First-principles data

MnCrAsO<sub>6</sub> [P4<sub>2</sub>nm, tetragonal]; HSE; calculated bandgap 1.97 eV